Computed values

At the r2SCAN level, a chromium atom occupying a gallium lattice site (CrGa) in ordered Ga₀.₇₅Al₀.₂₅P (P4̄3m) (an ordered alloy) shows a r_min(Cr–P), charge state q = +1 of 2.32 angstrom, a displacement of Cr from the lattice site in charge state +1 of 0.02 angstrom, a r_min(Cr–P), charge state q = 0 of 2.35 angstrom, a displacement of Cr from the lattice site in charge state 0 of 0.10 angstrom, a r_min(Cr–P), charge state q = -1 of 2.39 angstrom and a displacement of Cr from the lattice site in charge state -1 of 0.01 angstrom.